Computed values

- Zr2Hf6N [Fm-3m, cubic], W(Hf) defect, 1 in 24: r2SCAN+SOC (remark: doubtful: it includes the strain energy of another functional's geometry) substitution energy 1.37 eV
- Pd6CrMg [Pmmm, orthorhombic], Cu(Cr) defect, 1 in 4: BEEF-vdW DOS near EF (about ±0.4 eV) 1.092 states/eV per atom, spin polarization ratio near the Fermi energy 12.21 %, net magnetic moment of the simulation cell (spin only) 2.455 Bohr magnetons, maximum spin magnetic moment on a single atom 2.980 Bohr magnetons
- HfCu2P2 [P-3m1, trigonal], (10-11) facet, 8.6 Å film: vdW-DF2 (remark: doubtful: it includes the strain energy of another functional's geometry) surface energy 1.46 J/m²
- Bi3Ag4Mg4Sb [I4mm, tetragonal]: OFR2 DOS near EF (about ±0.4 eV) 0.208 states/eV per atom
- TaB [Cmcm, orthorhombic]: WC DOS near EF (about ±0.4 eV) 0.212 states/eV per atom
- Au6AgSn5 [Pm], Mg substituting for Ag, 1 in 4: SOGGA (remark: doubtful: it includes the strain energy of another functional's geometry) substitution energy -1.26 eV
- Al3In2P3Sb2 [R3m, rhombohedral], Mg(In) defect (next to 1 P and 3 Sb), 1 in 8: DFT (r2SCAN) (remark: doubtful: the moment doesn't fit the electron count, so bands are partly filled on this k-mesh) calculated highest occupied to lowest unoccupied eigenvalue gap 0.000 eV
- Nb2SnPtS8 [Pm, monoclinic], atomically thin sheet, 1 layer: mBEEF WF 6.15 eV
- Ti5C4N [R-3m, rhombohedral]: SG4 DOS near EF (about ±0.4 eV) 0.226 states/eV per atom
- Pt2La2Si3Ge [Amm2, orthorhombic]: DFT (PBEsol) polycrystalline longitudinal sound velocity 4.819 km s⁻¹, transverse sound velocity vt of the polycrystalline aggregate 2.631 km s⁻¹, Debye temperature derived from elastic moduli 324.4 K
- Ni2ScP2 [P-3m1, trigonal], neutral Va(Ni) defect, 30-atom cell: HSE12s DOS near EF (about ±0.4 eV) 0.551 states/eV per atom
- LuBiO3 [R3c], (11-20) surface, 11.8 Å film: DFT (r2SCAN) ionization energy 5.90 eV
- 9R-RuBaO3 [R-3m, rhombohedral], Y(Ba) defect (site 2 of 2), 1 in 6: DFT (PBEsol) DOS near EF (about ±0.4 eV) 0.568 states/eV per atom
- ZnBeSe2, film, in (010) orientation,, about 8 Å thick ({110} on the underlying cubic axes), with Te for the outermost Se: DFT (r2SCAN) CBM depth below vacuum 3.12 eV
- LaH2I [R-3m]: rVV10 elastic modulus C13 11.03 GPa, elastic modulus C33 46.65 GPa, elastic modulus C44 10.32 GPa, Hill-averaged Poisson ratio 0.255
- AgPtSr4 [P4/mmm, tetragonal], Hg(Ag) defect, 1 in 4: EV93 DOS near EF (about ±0.4 eV) 0.746 states/eV per atom